Calculated properties

Crystal & Space group & Theory & Result \\
\hline
Mg3CoBr8 & R-3m & r2SCAN+U+rVV10 & number of electrons in occupied 3d states per Co atom 7.3; cobalt 3d band centre (filled states only, valence band top at zero) -3.30 eV; number of electrons in occupied 4p states per Br atom 5.7; bromine 4p band centre (filled states only, valence band top at zero) -1.77 eV \\
ScMg2HfPd4 & R-3m & r2SCAN meta-GGA & partial DOS of Sc 3d states at E_F per eV and Sc atom 0.87; partial DOS of Hf 5d states at E_F per eV and Hf atom 1.22; partial DOS of Pd 4d states at E_F per eV and Pd atom 0.21 \\
Ba4AuBi2As2 & C2/m & r2SCAN+rVV10 & DOS at the Fermi level 0.090 per eV per atom \\
PaTc2Al & P4/mmm & r2SCAN meta-GGA & average volume of protactinium atoms by Bader partitioning 18.4 Å^3; average volume of technetium atoms by Bader partitioning 19.8 Å^3; average volume of aluminum atoms by Bader partitioning 9.8 Å^3 \\